Formula, Case, Method, Remark, Defect level (+1/-1) above E_V of a-La₂O₃ [eV]
interstitial hydrogen near the interface between amorphous La₂O₃ and the underlying amorphous SiO₂, "interface 1, depth 5.5 Å into a-La₂O₃, CN(La) = 1 and CN(O) = 1 for charge +2, CN(La) = 4 for charge -1", HISS, one site in one model; includes a wider rearrangement of the stack; not converged with the cell's size; its depth differs with its charge; the same calculation in HSE06 missed its lab check, 3.85